Calculated properties

Within DFT-r2SCAN, Ge at the Rh/α-Al$_{2}$O$_{3}$ coincidence phase boundary, (111) plane of Rh against the Al-terminated (0001) plane of α-Al$_{2}$O$_{3}$ (solute at an Rh site, 3.2 Å from the interface plane, 0.75 nm² of interface per solute atom, matching 3:1 surface unit cells, rotated 30°, Al$_{2}$O$_{3}$ at -2.2% and -2.2% strain) (remark: not checked against measurements; an idealized interface, with no sites tried inside the Al2O3; the cell's two interfaces act on each other across the thin layer; the host has moments that may be an artifact) is found to have a segregation energy from a substitutional site in bulk Rh (negative if bound) of -0.33 eV.

Within DFT-r2SCAN, a defect pair of interstitial C and vanadium replacing Si in 4H-SiC (4H polytype, charge +2, Cs symmetry, local vibrational mode: the 2nd highest of 3 found about its light atoms, mostly of atoms other than the defect's C, in a phonon gap) (remark: its lab check passed, but had no case like this; further local modes may be missing) is found to have a harmonic wavenumber of 719 cm-1 and a harmonic wavenumber (¹³C in place of ¹²C at a C 1.47 Å from the defect's C) of 702 cm-1.

Within PW6B95-D3(BJ)//ωB97X-D3(BJ), the gas-phase abstraction Co(EtCp)2 + OH → Co(cyclo[C(CH2CH2)CHCHCHCH])(EtCp) + H2O (remark: the same calculation in ωB97M-V missed its lab check on activation energies) is found to have an activation enthalpy at 298 K (from separated reactants, triplet path) of -12.4 kJ/mol.

a near-interface hydrogen interstitial in a-Al$_{2}$O$_{3}$/bixbyite-In$_{2}$O$_{3}$(001) (2.6 Å into bixbyite In$_{2}$O$_{3}$ from interface 2, bonded to 1 O in charge state +1 and to 1 In in charge state -1) was studied in DFT-HSE06 (remark: one site in one model; this method missed its lab check), where its isotropic H-1 hyperfine coupling of the atom with the most spin (charge state 0) equals 1205.9 MHz.

Within G0W0@ωB97X-D3(BJ)//ωB97X-D3(BJ), gaseous Ru(acac)2 (name: bis(acetylacetonato)ruthenium) (remark: not checked against measurements) is found to have a binding energy of occupied level 19 (counted from the highest, with levels of like energy grouped) of 14.2 eV, a binding energy of occupied level 20 (counted from the highest, with levels of like energy grouped) of 14.2 eV, a binding energy of occupied level 21 (counted from the highest, with levels of like energy grouped) of 14.4 eV, a binding energy of occupied level 22 (counted from the highest, with levels of like energy grouped) of 14.9 eV, a binding energy of occupied level 23 (counted from the highest, with levels of like energy grouped) of 15.1 eV and a binding energy of occupied level 24 (counted from the highest, with levels of like energy grouped) of 16.0 eV.

Within DD-PBE0 on HSE06 geometries, a defect pair of Sc replacing Ga and Fe replacing Ga in wurtzite GaN (charge 0, spin 5/2, about C1 symmetry, nucleus: Ga with 4 N at 1.93 to 1.96 Å, 3.24 Å from the atom with the most spin) is found to have a quadrupole coupling eQVzz/h of ⁶⁹Ga of 4.49 MHz and a net spin on the atom (in its Voronoi cell) of 0.011 electrons.

Within DFT-r2SCAN, an O vacancy plus H close to the interface between monoclinic-phase HfO$_{2}$(001) and amorphous SiO$_{2}$ (defect depth 0.2 Å from interface 1, host m-HfO$_{2}$) (remark: one site in one model; not checked against measurements) is found to have a binding energy (positive if bound) relative to a free H atom (charge -1 before and after) of 3.35 eV and a binding energy (positive if bound) relative to a free H atom (Fermi level at the CBM of monoclinic HfO2) of 3.35 eV.

a shorted capacitor of tetragonal (P4mm) PbTiO$_{3}$ (001) on SrO-ended SrRuO$_{3}$(001) and under Au(001) (thickness 17 cation planes, TiO$_{2}$ ending, SrRuO$_{3}$ (cubic perovskite) and Au (fcc) strained to fit the film, abrupt monodomain, downward polarization) was studied in r2SCAN+rVV10 (remark: not checked against measurements; the top electrode is strained by up to 5.7%; sensitive to the k-mesh; carriers spilled into the film in r2SCAN+rVV10, so barriers and fields reflect a pinned band edge, not the interface), where its out-of-plane electric field in the film (negative if it opposes the polarization) equals -3.9 MV/cm.

Within rev-vdW-DF2, the splitting of SiH$_{3}$N(CH$_{3}$)$_{2}$* into N(CH$_{3}$)$_{2}$* and SiH$_{3}$* on the silicon-terminated (110) face of Mo$_{3}$Si already carrying 8.9 adsorbed chlorine atoms per square nanometer (lateral cell area: 1.35 nm²) (remark: this method missed its lab check on clean surfaces' barriers; the surface itself rearranges; the layer rearranges into a higher form than its reference, and a lower one may exist) is found to have an activation barrier from the adsorbed reactant of 2.97 eV and an energy of the transition state relative to the gas-phase reactant of 2.53 eV.

SiH$_{3}$CH$_{3}$ on the Si-terminated (111) facet of TiSi$_{2}$ (C54 structure) after preadsorption of 1.7 C$_{6}$H$_{6}$ per nm² (lateral cell area: 1.82 nm²) was studied in RPBE//rev-vdW-DF2 (remark: the same calculation in rev-vdW-DF2 missed its lab check on clean surfaces; an adsorbed state may be short-lived; the clean surface's cell may differ in width; it binds differently on the clean surface), where its change in adsorption energy from the clean surface (positive if weaker) equals 0.08 eV.

Within r2SCAN + T-matrix and Boltzmann transport, a vacancy on O's site in ZnInGaO4 (R3m) (ordered model, (1 Ga + 3 In)-coordinated O site, neutral, 1e20 defects/cm³, 300 K, relaxation-time approximation) (remark: this method missed its lab check; the real, disordered material conducts heat much less well; a lower structure may have been missed; this charge state may not be the stable one) is found to have a phonon mean free path (below which 50% of the heat is carried) of 220 nm.

ZnSe (F-43m) with Na on 3.12% of the Zn sites (6.9×10²⁰ cm⁻³) (periodic array of neutral dopants, at the undoped r2SCAN lattice, no spin-orbit coupling) was studied in DFT-r2SCAN (remark: not checked against measurements), where its Fermi level below the valence band edge equals 0.124 eV and its Fermi level below the conduction band edge equals 2.005 eV.